Calculated properties

Task: estimate the r2SCAN result for a neutral arsenic antisite on the gallium site (site 2 of 2) in In3Ga2Al2As7 in No. 1 (28-atom cell, from the pure elements).
Answer: defect formation energy 2.24 eV

Task: estimate the mBEEF result for the (100) facet of BaInGa2Ge in No. 5 (9.7 Å film) (remark: doubtful).
Answer: density of states N(E) averaged over approximately EF ± 0.2 eV 0.353 states/eV per atom

Task: estimate the MS1 result for CoPt3Ni2 in No. 12.
Answer: net magnetization 0.77 Bohr magnetons per atom

Q: What does r2SCAN+D3(BJ)-ATM give for Ba4Pd4Li3AgZn4 in No. 160?
A: The density of states N(E) averaged over approximately EF ± 0.4 eV is 0.492 states/eV per atom and the mixing energy relative to BaPdAgZn and BaPdLiZn in the R3m structure is -4.377 meV/atom.

Q: What does r2SCAN give for In2AlBAs4 in Amm2?
A: The volume is 23.0 Å³ per atom.

Q: What does PBEsol give for the (110) surface of BaCa2Sn in Cmcm (9.5 Å film)?
A: The density of states N(E) averaged over approximately EF ± 0.2 eV is 1.010 states/eV per atom.

Task: estimate the PBEsol result for a germanium atom occupying a gallium lattice site (site 1 of 2) in Mn5ZnGa4 in No. 123 (12.5% Ge).
Answer: density of states N(E) averaged over approximately EF ± 0.4 eV 0.583 states/eV per atom, DOS spin polarization near EF -30.20 %, total spin moment per cell 24.34 μB and maximum spin magnetic moment on a single atom 2.593 μB

Q: What does BEEF-vdW give for ScPoBr in No. 59 (remark: doubtful)?
A: The hole effective mass (harmonic mean over directions) is 0.322 m₀.

Task: estimate the r2SCAN+D3(BJ) result for the (100) surface of In2AlNAs2 in I-4m2 (5.9 Å film).
Answer: surface formation energy 0.96 J/m2

Task: estimate the PBEsol result for the (100) surface of Y2ScGe2 in P4/mbm (3.6 Å film).
Answer: density of states N(E) averaged over approximately EF ± 0.2 eV 1.617 states/eV per atom

Q: What does LAK give for a mercury atom occupying a zinc lattice site in Cd2ZnS3 in No. 186 (1 in 6) (remark: doubtful: it includes the strain energy of another functional's geometry)?
A: The energy of substitution is 1.80 eV.

Task: estimate the PBEsol result for Zr2CSi in Pmn21 (remark: without LO-TO splitting).
Answer: highest optical phonon frequency at Γ 495 cm-1

Task: estimate the PET-MAD-S 1.6 (machine-learned potential) result for YZn4Ga2 in No. 65.
Answer: arithmetic mean of the Voigt and Reuss shear moduli 32.52 GPa, VRH-averaged elastic modulus E 85.88 GPa, Poisson's ratio (Hill) 0.321, longitudinal wave velocity of the polycrystalline aggregate 4.223 km s⁻¹, vt (polycrystal) 2.170 km s⁻¹ and Debye temperature (elastic) 282.3 K

Task: estimate the vdW-DF result for BaNi3Ga2 in No. 2.
Answer: density of states N(E) averaged over approximately EF ± 0.4 eV 0.686 states/eV per atom

Task: estimate the HSE06 result for the (100) surface of CaLa2Ni2 in Cmmm (8.3 Å film) (remark: doubtful: it includes the strain energy of another functional's geometry).
Answer: surface formation energy 0.73 J/m2

Q: What does mBEEF give for a neutral Mg-on-Ni antisite in Mg2Ni3B in R-3m (24-atom cell, from the pure elements) (remark: doubtful: it includes the strain energy of another functional's geometry)?
A: The defect formation energy is 1.42 eV.

Q: What does r2SCAN+rVV10 give for a neutral indium antisite on the lead site (site 2 of 2) in LiInPb2O6 in No. 146 (30-atom cell, from the pure elements) (remark: doubtful: it includes the strain energy of another functional's geometry)?
A: The defect formation energy is -0.04 eV.

Task: estimate the PBEsol result for CrWCo10 in No. 8 (remark: doubtful: it relaxed to a cell whose proportions differ from the given one's by over 8%).
Answer: volume 10.7 Å³ per atom

Task: estimate the HSE06 result for the (110) facet of NbGa in No. 141 (7.7 Å film).
Answer: calculated energy band gap 0.00 eV

Q: What does LDA give for the (001) facet of SrIrIn2 in No. 63 (4.0 Å film) (remark: doubtful: it includes the strain energy of another functional's geometry)?
A: The surface formation energy is 1.20 J/m2.

Task: estimate the PET-MAD-S 1.6 (machine-learned potential) result for spinel Sn3N4 in No. 227.
Answer: arithmetic mean of the Voigt and Reuss shear moduli 102.7 GPa, VRH-averaged elastic modulus E 260.4 GPa, elastic stiffness coefficient c11 276.1 GPa, elastic stiffness coefficient c12 141.9 GPa, elastic stiffness coefficient c44 136.6 GPa and Poisson's ratio (Hill) 0.268
In the lab, it shows a shear modulus of 64 GPa (γ, spinel, nanoindentation).

Task: estimate the HSE06 result for the (100) surface of Ca2Pd2Bi in P4/mbm (3.9 Å film).
Answer: calculated energy band gap 0.00 eV

Q: What does AM05 give for the (001) surface of K2TlVSe4 in I-42m (19.1 Å film) (remark: doubtful: it includes the strain energy of another functional's geometry)?
A: The surface formation energy is 0.19 J/m2.

Task: estimate the r2SCAN+D3(BJ)-ATM+SOC result for Y2Ag2Mg3 in No. 12.
Answer: density of states N(E) averaged over approximately EF ± 0.4 eV 0.606 states/eV per atom

Task: estimate the optB86b-vdW result for Ta2Mo3 in No. 166 (remark: doubtful: it includes the strain energy of another functional's geometry).
Answer: formation energy -0.17 eV atom⁻¹

Q: What does MS-PBEl give for the (101) facet of Y5AgIn4 in No. 123 (10.5 Å film)?
A: The density of states N(E) averaged over approximately EF ± 0.2 eV is 0.912 states/eV per atom.

Q: What does r2SCAN give for a slab cut parallel to the (110) plane of TaNbWMo (about 9 Å thick, with Co for the outermost Mo)?
A: The density of states N(E) averaged over approximately EF ± 0.2 eV is 0.903 states/eV per atom.

Q: What does PBEsol give for a neutral thorium monovacancy in Rb2CaThSe4 in No. 10 (32-atom cell)?
A: The total spin moment per cell is 3.997 μB and the maximum spin magnetic moment on a single atom is 0.620 μB.

Q: What does r2SCAN give for TiVNi2Ge4 in I4/mmm?
A: The density of states N(E) averaged over approximately EF ± 0.4 eV is 0.649 states/eV per atom.

Task: estimate the HISS result for a neutral arsenic antisite on the antimony site (site 2 of 5) in In6AsSb5 in No. 99 (24-atom cell).
Answer: density of states N(E) averaged over approximately EF ± 0.4 eV 0.333 states/eV per atom

Task: estimate the r2SCAN+rVV10 result for a neutral nitrogen monovacancy (site 4 of 6) in Zr2Ti3NbN6 in No. 25 (48-atom cell, from the pure elements).
Answer: defect formation energy 3.06 eV

Q: What does B3LYP give for an yttrium atom occupying an indium lattice site in cubic InN (1 in 16)?
A: The calculated maximum bandgap in the neighbourhood of the Fermi energy is 1.216 eV and the calculated E_LUMO − E_HOMO is 1.216 eV.
As measured, undoped InN (zincblende, F-43m) has a band gap of 0.61 eV (direct).